Substitutional cobalt (Co(Ge)) in diamond-cubic germanium (at the measured lattice, charge -1, spin 1, about C3v symmetry, nucleus: Ge with 4 Ge at 2.45 to 2.47 Å, 3.97 Å from the atom with the most spin, mean of 3 alike) was studied in hybrid DFT (HSE06) (remark: sensitive to the k-mesh; the isotropic part lacks core polarization), where its principal ⁷³Ge hyperfine value (smallest in size) equals -3.61 MHz, its principal ⁷³Ge hyperfine value (middle in size) equals -4.76 MHz and its principal ⁷³Ge hyperfine value (largest in size) equals -5.31 MHz.